Relaxed structures from a DFT study of Ni at the coincidence interface of Ir(111) with N-terminated TiN(111)

They can include metastable forms and reference structures, such as a clean host or a free molecule. Learned potentials proposed many of the starting structures, and made any amorphous part.

A periodic cell (Ir92N52NiTi39, net moment 0.8 μB), relaxed in r2SCAN with the first 42 atoms held:
184
Lattice="10.8748 0 0 -5.4374 9.4178 0 0.0246 1.0838 21.7513" pbc="T T T"
Ti 7.55 0.943 17.796
Ti -0.409 1.743 17.827
Ti 2.505 2.425 17.762
Ti 5.468 3.04 17.786
Ti 0.479 4.67 17.812
Ti 3.389 5.272 17.8
Ti 1.255 7.512 17.805
Ti 4.16 8.182 17.803
Ti -3.866 8.955 17.81
Ti -0.899 9.644 17.826
Ti 8.428 3.881 17.874
Ti 6.262 5.952 17.871
Ti -1.74 6.808 17.893
N 5.825 1.366 18.747
N 0.884 2.955 18.691
N 3.794 3.553 18.684
N -2.586 10.158 18.69
N 8.801 2.199 18.814
N 6.695 4.219 18.769
N -1.159 5.136 18.775
N 1.765 5.807 18.752
N 4.616 6.474 18.802
N -3.465 7.292 18.777
N -0.461 7.974 18.8
N 5.375 9.483 18.754
N 2.506 8.688 18.97
Ir 9.23 3.09 20.644
Ir 5.172 5.687 20.643
Ir -1.414 7.909 20.645
Ir 1.109 3.146 20.675
Ir 3.842 3.274 20.67
Ir 6.533 3.368 20.664
Ir -0.319 5.431 20.665
Ir 2.393 5.567 20.666
Ir 1.184 7.924 20.712
Ir 3.858 7.929 20.713
Ir 6.763 7.881 20.669
Ir 2.51 10.25 20.707
Ir 5.287 10.157 20.667
Ir -2.848 10.258 20.674
Ir -0.138 10.369 20.663
Ir 7.953 5.562 20.823
Ir -0.232 1.31 1.116
Ir 2.492 1.342 1.106
Ir 7.892 1.321 1.112
Ir 5.187 1.37 1.115
Ir 1.109 3.662 1.115
Ir 3.826 3.706 1.117
Ir -0.198 6.028 1.114
Ir 2.487 6.03 1.143
Ir 5.219 6.076 1.109
Ir -4.26 8.402 1.113
Ir -1.558 8.414 1.119
Ir 1.125 8.411 1.144
Ir 3.866 8.396 1.138
Ir -1.601 3.644 1.152
Ir 6.526 3.717 1.153
Ir -2.894 6.066 1.155
Ir 9.289 0.545 3.341
Ir 1.127 0.56 3.333
Ir 3.838 0.563 3.35
Ir 6.564 0.551 3.334
Ir -0.239 2.904 3.338
Ir 2.479 2.911 3.345
Ir 1.138 5.262 3.338
Ir 3.863 5.273 3.346
Ir 6.578 5.261 3.335
Ir 2.501 7.616 3.331
Ir 5.223 7.618 3.323
Ir 5.212 2.905 3.357
Ir 7.924 2.904 3.355
Ir -1.587 5.257 3.362
Ir -2.947 7.615 3.359
Ir -0.217 7.623 3.356
Ir 1.133 2.128 5.573
Ir 3.84 2.131 5.57
Ir 6.556 2.119 5.575
Ir 9.288 2.118 5.572
Ir -0.212 4.481 5.562
Ir 2.502 4.491 5.553
Ir 5.219 4.473 5.565
Ir 7.941 4.47 5.58
Ir -1.582 6.836 5.558
Ir 1.139 6.841 5.565
Ir 3.864 6.83 5.576
Ir 6.581 6.822 5.565
Ir -2.958 9.191 5.571
Ir -0.246 9.193 5.573
Ir 2.488 9.189 5.571
Ir 5.206 9.183 5.565
Ir -0.251 1.338 7.782
Ir 7.911 1.317 7.791
Ir 2.444 1.367 7.823
Ir 5.159 1.362 7.791
Ir -1.555 3.673 7.781
Ir 1.195 3.747 7.787
Ir 3.882 3.706 7.766
Ir 6.579 3.659 7.814
Ir -2.927 6.036 7.793
Ir 5.238 5.98 7.8
Ir -0.216 6.081 7.781
Ir 2.534 6.089 7.786
Ir -4.332 8.371 7.79
Ir -1.638 8.412 7.791
Ir 1.115 8.439 7.783
Ir 3.867 8.406 7.784
Ir 6.382 0.704 9.939
Ir -0.002 2.926 9.95
Ir 2.746 3.134 9.938
Ir 6.696 5.088 9.94
Ir -1.497 5.231 9.933
Ir 1.22 5.404 9.935
Ir -0.293 7.703 9.93
Ir 2.499 7.858 9.933
Ir 3.586 0.551 9.971
Ir 8.165 2.716 9.953
Ir 5.117 7.379 9.957
Ni -3.046 7.51 9.999
Ir -4.618 9.801 9.96
N 3.722 3.609 11.661
N 4.623 6.563 11.739
N 5.909 1.404 11.759
N 8.747 2.156 11.783
N 0.767 2.866 11.812
N 6.656 4.395 11.795
N 1.647 5.757 11.846
N 2.555 8.669 11.763
N 5.433 9.454 11.752
N 2.963 0.666 11.854
N -1.299 5.085 11.907
N -3.32 7.269 11.855
N -0.385 7.92 11.897
Ti 4.232 1.917 12.613
Ti 4.94 4.847 12.632
Ti 7.088 2.691 12.712
Ti 2.064 4.043 12.686
Ti 2.928 6.989 12.729
Ti 5.865 7.753 12.746
Ti 1.267 1.166 12.761
Ti -0.888 3.36 12.779
Ti 7.895 5.597 12.779
Ti -0.004 6.229 12.802
Ti -2.047 8.417 12.785
Ti 0.894 9.152 12.769
Ti 3.77 9.908 12.786
N 5.428 3.124 14.04
N 7.528 0.949 14.077
N -0.433 1.693 14.083
N 2.505 2.415 14.058
N 8.348 3.858 14.109
N 0.408 4.582 14.114
N 3.362 5.302 14.051
N 6.267 6.038 14.099
N -1.682 6.755 14.146
N 1.269 7.477 14.107
N 4.191 8.205 14.073
N -3.77 8.933 14.107
N -0.828 9.651 14.094
Ti 3.783 3.618 15.216
Ti 5.861 1.402 15.258
Ti 8.743 2.15 15.297
Ti 0.801 2.905 15.265
Ti 6.685 4.334 15.291
Ti -1.272 5.075 15.329
Ti 1.715 5.798 15.283
Ti 4.62 6.539 15.279
Ti -3.363 7.26 15.315
Ti -0.391 7.948 15.323
Ti 2.525 8.674 15.295
Ti 5.399 9.44 15.291
Ti -2.505 10.142 15.259
N 1.243 1.213 16.446
N 4.181 1.917 16.43
N 2.108 4.104 16.436
N 7.106 2.635 16.482
N -0.843 3.384 16.483
N 5.021 4.816 16.458
N 7.937 5.549 16.522
N 0.016 6.285 16.495
N 2.934 6.999 16.497
N 5.834 7.728 16.491
N -2.098 8.448 16.482
N 0.843 9.166 16.5
N 3.755 9.896 16.507

A slab (Ir93N52NiTi39, net moment 0.7 μB), relaxed in r2SCAN with the first 42 atoms held:
185
Lattice="10.8748 0 0 -5.4374 9.4178 0 0 0 32.82" pbc="T T F"
Ti 7.55 0.943 12.436
Ti 2.505 2.425 12.401
Ti 5.468 3.04 12.425
Ti 3.389 5.272 12.439
Ti 1.255 7.512 12.445
Ti 4.16 8.182 12.442
Ti -3.866 8.955 12.449
Ti 4.538 0.226 12.466
Ti -0.409 1.743 12.467
Ti 8.428 3.881 12.514
Ti 0.479 4.67 12.451
Ti 6.262 5.952 12.511
Ti -1.74 6.808 12.533
N 2.851 0.74 13.329
N 0.884 2.955 13.33
N 3.794 3.553 13.324
N 10.812 0.065 13.394
N 5.825 1.366 13.387
N 6.695 4.219 13.409
N -1.159 5.136 13.415
N 1.765 5.807 13.392
N 4.616 6.474 13.442
N -3.465 7.292 13.416
N -0.461 7.974 13.44
N 8.801 2.199 13.454
N 2.506 8.688 13.609
Ir -0.15 0.739 15.307
Ir 2.589 0.84 15.314
Ir 7.947 0.832 15.347
Ir 5.299 0.951 15.302
Ir -1.645 3.09 15.284
Ir 1.109 3.146 15.314
Ir 3.842 3.274 15.309
Ir 6.533 3.368 15.304
Ir -0.319 5.431 15.304
Ir 2.393 5.567 15.305
Ir 5.172 5.687 15.282
Ir -4.112 7.881 15.308
Ir -1.414 7.909 15.284
Ir 1.184 7.924 15.351
Ir 3.858 7.929 15.352
Ir -2.922 5.562 15.462
N 2.925 0.715 6.504
N 5.857 1.442 6.509
N 8.78 2.173 6.516
N 0.831 2.898 6.505
N 3.768 3.619 6.501
N 6.696 4.344 6.517
N -1.258 5.071 6.519
N 1.671 5.795 6.51
N 4.605 6.517 6.514
N -3.348 7.237 6.519
N -0.422 7.96 6.517
N 2.508 8.69 6.511
N 5.434 9.413 6.511
Ti 1.253 1.207 7.239
Ti 4.18 1.926 7.235
Ti 2.092 4.101 7.236
Ti 5.021 4.828 7.25
Ti 2.932 7 7.25
Ti 9.198 0.482 7.252
Ti 7.104 2.653 7.256
Ti -0.841 3.379 7.256
Ti -2.929 5.551 7.268
Ti 0.001 6.269 7.261
Ti 5.859 7.729 7.258
Ti -2.091 8.445 7.256
Ti 0.834 9.167 7.252
N 4.594 0.233 8.787
N 7.529 0.961 8.792
N -0.42 1.693 8.787
N 2.508 2.411 8.778
N 5.444 3.137 8.788
N 8.366 3.868 8.808
N 0.41 4.591 8.793
N 3.35 5.306 8.782
N 6.28 6.03 8.807
N -1.682 6.755 8.811
N 1.251 7.483 8.793
N 4.181 8.206 8.791
N -3.767 8.923 8.794
Ti 10.839 0.026 9.909
Ti 2.919 0.706 9.874
Ti 5.848 1.399 9.902
Ti 8.75 2.167 9.927
Ti 0.819 2.911 9.877
Ti 3.781 3.62 9.865
Ti 6.695 4.334 9.919
Ti -1.253 5.077 9.928
Ti 1.711 5.805 9.905
Ti 4.616 6.544 9.922
Ti -3.357 7.245 9.926
Ti -0.402 7.939 9.931
Ti 2.51 8.685 9.913
N 9.194 0.479 11.139
N 1.239 1.211 11.084
N 4.181 1.914 11.078
N 7.115 2.635 11.124
N -0.84 3.385 11.118
N 2.102 4.109 11.08
N 5.026 4.821 11.108
N 0.012 6.288 11.13
N 2.932 7.006 11.136
N 5.836 7.729 11.126
N -2.102 8.445 11.119
N 0.84 9.166 11.138
N -2.93 5.551 11.16
Ir 1.195 0.067 17.505
Ir 3.901 0.079 17.519
Ir 6.591 0.082 17.53
Ir 9.327 0.065 17.528
Ir -0.204 2.394 17.505
Ir 2.516 2.422 17.495
Ir 7.919 2.41 17.5
Ir 5.213 2.456 17.502
Ir -1.571 4.729 17.544
Ir 1.135 4.745 17.504
Ir 3.849 4.791 17.502
Ir 6.552 4.806 17.538
Ir -2.877 7.148 17.547
Ir -0.175 7.114 17.516
Ir 2.508 7.117 17.532
Ir 5.238 7.162 17.5
Ir 1.157 1.637 19.726
Ir 3.873 1.647 19.742
Ir 6.59 1.646 19.718
Ir 9.309 1.633 19.721
Ir -0.209 3.987 19.729
Ir 2.513 3.989 19.732
Ir 5.232 3.997 19.741
Ir 7.947 3.989 19.733
Ir -1.568 6.343 19.75
Ir 1.159 6.338 19.734
Ir 3.872 6.348 19.731
Ir 6.587 6.345 19.735
Ir -2.92 8.693 19.742
Ir -0.189 8.707 19.743
Ir 2.52 8.697 19.722
Ir 5.239 8.699 19.716
Ir -0.206 0.849 21.949
Ir -4.277 7.918 21.949
Ir 2.515 0.861 21.962
Ir 5.24 0.852 21.959
Ir 7.952 0.85 21.954
Ir -1.57 3.207 21.956
Ir 1.163 3.204 21.956
Ir 3.875 3.202 21.968
Ir 6.579 3.212 21.959
Ir -2.925 5.562 21.963
Ir -0.197 5.551 21.962
Ir 2.516 5.567 21.963
Ir 5.232 5.561 21.971
Ir -1.564 7.91 21.979
Ir 1.164 7.917 21.964
Ir 3.878 7.906 21.959
Ir 1.147 0.06 24.143
Ir 3.889 0.072 24.147
Ir 6.597 0.07 24.146
Ir -1.576 4.772 24.148
Ir -2.928 7.129 24.143
Ir -0.189 7.137 24.145
Ir 9.316 0.053 24.153
Ir -0.225 2.411 24.153
Ir 2.533 2.429 24.168
Ir 7.937 2.433 24.155
Ir 5.228 2.466 24.22
Ir 1.174 4.786 24.156
Ir 3.876 4.778 24.206
Ir 6.539 4.773 24.219
Ir 2.551 7.106 24.215
Ir 5.207 7.089 24.212
Ir 1.134 1.604 26.317
Ir 3.838 1.609 26.308
Ir 6.655 1.624 26.302
Ni 9.302 1.627 26.297
Ir 2.377 3.911 26.304
Ir -0.244 3.989 26.316
Ir 7.964 3.958 26.301
Ir -1.544 6.35 26.323
Ir 1.112 6.327 26.306
Ir 6.71 6.415 26.295
Ir -2.908 8.712 26.325
Ir -0.167 8.719 26.324
Ir 5.213 8.727 26.3
Ir 2.537 8.757 26.301

A slab (Ir93N52NiTi39, net moment 0.8 μB), relaxed in r2SCAN with the first 42 atoms held:
185
Lattice="10.8748 0 0 -5.4374 9.4178 0 0 0 32.82" pbc="T T F"
Ti 7.55 0.943 12.436
Ti 2.505 2.425 12.401
Ti 5.468 3.04 12.425
Ti 3.389 5.272 12.439
Ti 1.255 7.512 12.445
Ti 4.16 8.182 12.442
Ti -3.866 8.955 12.449
Ti 4.538 0.226 12.466
Ti -0.409 1.743 12.467
Ti 8.428 3.881 12.514
Ti 0.479 4.67 12.451
Ti 6.262 5.952 12.511
Ti -1.74 6.808 12.533
N 2.851 0.74 13.329
N 0.884 2.955 13.33
N 3.794 3.553 13.324
N 10.812 0.065 13.394
N 5.825 1.366 13.387
N 6.695 4.219 13.409
N -1.159 5.136 13.415
N 1.765 5.807 13.392
N 4.616 6.474 13.442
N -3.465 7.292 13.416
N -0.461 7.974 13.44
N 8.801 2.199 13.454
N 2.506 8.688 13.609
Ir -0.15 0.739 15.307
Ir 2.589 0.84 15.314
Ir 7.947 0.832 15.347
Ir 5.299 0.951 15.302
Ir -1.645 3.09 15.284
Ir 1.109 3.146 15.314
Ir 3.842 3.274 15.309
Ir 6.533 3.368 15.304
Ir -0.319 5.431 15.304
Ir 2.393 5.567 15.305
Ir 5.172 5.687 15.282
Ir -4.112 7.881 15.308
Ir -1.414 7.909 15.284
Ir 1.184 7.924 15.351
Ir 3.858 7.929 15.352
Ir -2.922 5.562 15.462
N 2.925 0.715 6.504
N 5.857 1.442 6.509
N 8.78 2.174 6.516
N 0.831 2.898 6.505
N 3.767 3.619 6.501
N 6.696 4.344 6.517
N -1.258 5.071 6.519
N 1.671 5.795 6.511
N 4.605 6.517 6.514
N -3.348 7.238 6.519
N -0.422 7.96 6.517
N 2.508 8.69 6.512
N 5.434 9.413 6.512
Ti 1.253 1.207 7.239
Ti 4.18 1.926 7.234
Ti 2.092 4.101 7.236
Ti 5.021 4.828 7.25
Ti 9.198 0.482 7.252
Ti 7.103 2.653 7.256
Ti -0.842 3.379 7.256
Ti -2.929 5.551 7.268
Ti 0 6.269 7.261
Ti 2.931 7 7.25
Ti 5.859 7.729 7.259
Ti -2.092 8.445 7.256
Ti 0.834 9.167 7.251
N 4.594 0.233 8.787
N 7.529 0.962 8.792
N -0.42 1.693 8.787
N 2.508 2.41 8.778
N 5.444 3.137 8.788
N 8.366 3.868 8.808
N 0.41 4.591 8.793
N 3.35 5.306 8.783
N 6.28 6.029 8.807
N -1.681 6.755 8.812
N 1.252 7.483 8.794
N 4.181 8.206 8.792
N -3.767 8.923 8.794
Ti 10.839 0.026 9.909
Ti 2.919 0.706 9.874
Ti 5.848 1.399 9.902
Ti 8.75 2.166 9.926
Ti 0.819 2.911 9.877
Ti 3.782 3.62 9.865
Ti 6.695 4.333 9.918
Ti -1.253 5.077 9.928
Ti 1.712 5.804 9.905
Ti 4.616 6.544 9.922
Ti -3.357 7.244 9.926
Ti -0.402 7.939 9.931
Ti 2.511 8.685 9.913
N 9.194 0.479 11.139
N 1.239 1.211 11.084
N 4.182 1.914 11.078
N 7.115 2.634 11.124
N -0.84 3.385 11.118
N 2.102 4.109 11.08
N 5.026 4.821 11.108
N 0.012 6.288 11.13
N 2.931 7.006 11.136
N 5.837 7.729 11.127
N -2.101 8.446 11.119
N 0.84 9.166 11.138
N -2.93 5.551 11.16
Ir 1.196 0.067 17.503
Ir 3.9 0.08 17.512
Ir 6.589 0.082 17.528
Ir 9.326 0.065 17.529
Ir -0.204 2.394 17.506
Ir 2.516 2.42 17.495
Ir 7.919 2.409 17.499
Ir 5.214 2.456 17.502
Ir -1.57 4.728 17.543
Ir 1.135 4.745 17.504
Ir 3.849 4.791 17.512
Ir 6.554 4.806 17.54
Ir -2.876 7.149 17.547
Ir -0.174 7.112 17.514
Ir 2.507 7.117 17.532
Ir 5.239 7.162 17.502
Ir 1.156 1.637 19.727
Ir 3.873 1.643 19.735
Ir 6.591 1.645 19.717
Ir 9.309 1.633 19.724
Ir -0.209 3.986 19.73
Ir 2.511 3.986 19.738
Ir 5.236 3.996 19.744
Ir 7.949 3.988 19.734
Ir 1.157 6.338 19.735
Ir 6.591 6.347 19.735
Ir 3.873 6.352 19.733
Ir -2.917 8.696 19.738
Ir -0.195 8.708 19.737
Ir 2.517 8.7 19.722
Ir 5.24 8.702 19.716
Ir -1.568 6.341 19.75
Ir 5.239 0.849 21.954
Ir -0.209 0.855 21.954
Ir 2.513 0.86 21.963
Ir 7.954 0.855 21.956
Ir -1.569 3.201 21.959
Ir 1.165 3.203 21.957
Ir 3.875 3.2 21.974
Ir 6.58 3.209 21.954
Ir -0.201 5.546 21.966
Ir -2.919 5.559 21.964
Ir 2.512 5.564 21.964
Ir 5.238 5.559 21.972
Ir -4.281 7.92 21.954
Ir -1.566 7.912 21.974
Ir 1.162 7.921 21.962
Ir 3.877 7.911 21.953
Ir 3.887 0.066 24.15
Ir 1.166 4.777 24.145
Ir -2.924 7.126 24.149
Ir 2.532 7.12 24.148
Ir 1.129 0.074 24.16
Ir 6.606 0.08 24.164
Ir 9.311 0.09 24.19
Ir -0.234 2.407 24.199
Ir 2.534 2.436 24.172
Ir 7.956 2.417 24.186
Ir 5.233 2.458 24.195
Ir -1.576 4.758 24.163
Ir 3.899 4.774 24.212
Ir 6.558 4.761 24.193
Ir -0.197 7.134 24.153
Ir 5.217 7.102 24.162
Ni 3.823 6.405 26.249
Ir 1.194 1.621 26.307
Ir 3.851 1.594 26.31
Ir 6.618 1.667 26.293
Ir -0.202 4.043 26.305
Ir 2.43 3.97 26.299
Ir 7.931 3.958 26.294
Ir -1.568 6.338 26.328
Ir 1.174 6.346 26.316
Ir 6.647 6.407 26.298
Ir -2.927 8.705 26.337
Ir -0.188 8.722 26.333
Ir 2.517 8.674 26.298
Ir 5.216 8.661 26.3

A slab (Ir93N52NiTi39, net moment 1.2 μB), relaxed in r2SCAN with the first 42 atoms held:
185
Lattice="10.8748 0 0 -5.4374 9.4178 0 0 0 32.82" pbc="T T F"
Ti 7.55 0.943 12.436
Ti 2.505 2.425 12.401
Ti 5.468 3.04 12.425
Ti 3.389 5.272 12.439
Ti 1.255 7.512 12.445
Ti 4.16 8.182 12.442
Ti -3.866 8.955 12.449
Ti 4.538 0.226 12.466
Ti -0.409 1.743 12.467
Ti 8.428 3.881 12.514
Ti 0.479 4.67 12.451
Ti 6.262 5.952 12.511
Ti -1.74 6.808 12.533
N 2.851 0.74 13.329
N 0.884 2.955 13.33
N 3.794 3.553 13.324
N 10.812 0.065 13.394
N 5.825 1.366 13.387
N 6.695 4.219 13.409
N -1.159 5.136 13.415
N 1.765 5.807 13.392
N 4.616 6.474 13.442
N -3.465 7.292 13.416
N -0.461 7.974 13.44
N 8.801 2.199 13.454
N 2.506 8.688 13.609
Ir -0.15 0.739 15.307
Ir 2.589 0.84 15.314
Ir 7.947 0.832 15.347
Ir 5.299 0.951 15.302
Ir -1.645 3.09 15.284
Ir 1.109 3.146 15.314
Ir 3.842 3.274 15.309
Ir 6.533 3.368 15.304
Ir -0.319 5.431 15.304
Ir 2.393 5.567 15.305
Ir 5.172 5.687 15.282
Ir -4.112 7.881 15.308
Ir -1.414 7.909 15.284
Ir 1.184 7.924 15.351
Ir 3.858 7.929 15.352
Ir -2.922 5.562 15.462
Ni 3.338 5.32 5.553
N 3.749 3.65 6.439
N 1.727 5.781 6.443
N 2.928 0.719 6.495
N 5.846 1.454 6.498
N 8.778 2.179 6.508
N 0.83 2.892 6.515
N 6.69 4.353 6.526
N -1.24 5.079 6.511
N 4.574 6.505 6.452
N -3.352 7.237 6.508
N -0.412 7.952 6.507
N 2.505 8.697 6.519
N 5.431 9.403 6.501
Ti 4.171 1.939 7.228
Ti 0.032 6.265 7.249
Ti 9.204 0.5 7.266
Ti 1.253 1.183 7.252
Ti 7.103 2.651 7.268
Ti -0.854 3.381 7.271
Ti 2.042 4.039 7.342
Ti 5.072 4.819 7.348
Ti -2.91 5.562 7.277
Ti 5.854 7.719 7.252
Ti -2.086 8.442 7.259
Ti 0.817 9.183 7.263
Ti 2.923 7.084 7.356
N 4.597 0.237 8.762
N 7.526 0.968 8.779
N -0.425 1.687 8.774
N 2.509 2.419 8.756
N 5.438 3.147 8.769
N 8.373 3.869 8.793
N 0.424 4.593 8.771
N 3.354 5.306 8.8
N 6.271 6.028 8.785
N -1.678 6.754 8.786
N 1.259 7.476 8.77
N 4.176 8.197 8.769
N -3.771 8.923 8.769
Ti 10.832 0.016 9.913
Ti 2.916 0.704 9.876
Ti 5.847 1.404 9.906
Ti 8.75 2.165 9.931
Ti 0.812 2.898 9.898
Ti 3.785 3.625 9.895
Ti 6.71 4.332 9.936
Ti -1.244 5.079 9.931
Ti 1.717 5.804 9.929
Ti 4.611 6.535 9.946
Ti -3.356 7.241 9.928
Ti -0.398 7.942 9.929
Ti 2.507 8.696 9.933
N 9.194 0.48 11.141
N 1.24 1.208 11.081
N 4.181 1.911 11.077
N 7.116 2.635 11.124
N -0.838 3.383 11.118
N 2.1 4.104 11.086
N 5.03 4.82 11.116
N 0.011 6.289 11.128
N 2.931 7.009 11.144
N 5.84 7.731 11.127
N -2.101 8.446 11.11
N 0.836 9.168 11.137
N -2.926 5.553 11.155
Ir 1.196 0.067 17.503
Ir 3.901 0.079 17.518
Ir 6.591 0.082 17.528
Ir 9.327 0.064 17.527
Ir -0.203 2.393 17.505
Ir 2.517 2.42 17.495
Ir 7.92 2.409 17.498
Ir 5.214 2.455 17.503
Ir -1.57 4.727 17.542
Ir 1.135 4.745 17.504
Ir 3.849 4.79 17.509
Ir 6.553 4.805 17.538
Ir -2.875 7.148 17.547
Ir -0.174 7.113 17.514
Ir 2.507 7.117 17.531
Ir 5.239 7.162 17.5
Ir 1.157 1.636 19.725
Ir 3.873 1.645 19.742
Ir 6.592 1.645 19.716
Ir 9.31 1.632 19.722
Ir -0.209 3.986 19.728
Ir 2.511 3.986 19.735
Ir 5.236 3.995 19.744
Ir 7.949 3.987 19.732
Ir -1.567 6.342 19.748
Ir 1.159 6.337 19.734
Ir 3.872 6.349 19.734
Ir 6.589 6.344 19.732
Ir -2.919 8.692 19.741
Ir -0.188 8.706 19.742
Ir 2.52 8.698 19.721
Ir 5.239 8.699 19.714
Ir -4.276 7.919 21.948
Ir -0.208 0.851 21.95
Ir 2.513 0.859 21.963
Ir 5.244 0.85 21.958
Ir 7.956 0.85 21.954
Ir -1.568 3.201 21.957
Ir 1.164 3.203 21.956
Ir 3.875 3.199 21.972
Ir 6.581 3.21 21.953
Ir -0.199 5.548 21.963
Ir -2.921 5.559 21.962
Ir 2.515 5.567 21.967
Ir 5.236 5.562 21.972
Ir -1.563 7.909 21.977
Ir 1.166 7.918 21.963
Ir 3.879 7.907 21.953
Ir 1.134 0.063 24.147
Ir 3.892 0.067 24.146
Ir 1.176 4.783 24.148
Ir -2.925 7.128 24.139
Ir -0.19 7.139 24.143
Ir 6.609 0.075 24.161
Ir 9.314 0.071 24.175
Ir -0.236 2.402 24.189
Ir 2.532 2.429 24.16
Ir 7.953 2.418 24.18
Ir 5.23 2.464 24.197
Ir -1.578 4.756 24.153
Ir 3.881 4.779 24.2
Ir 6.542 4.77 24.198
Ir 2.551 7.106 24.193
Ir 5.208 7.091 24.191
Ir 1.176 1.598 26.3
Ir 3.846 1.603 26.306
Ir 6.619 1.666 26.286
Ir 2.386 3.914 26.294
Ir -0.226 4.026 26.299
Ir 7.925 3.956 26.29
Ir -1.548 6.343 26.325
Ir 1.115 6.335 26.304
Ir 6.708 6.414 26.293
Ir -2.914 8.709 26.327
Ir -0.166 8.717 26.328
Ir 2.556 8.704 26.286
Ir 5.192 8.692 26.289
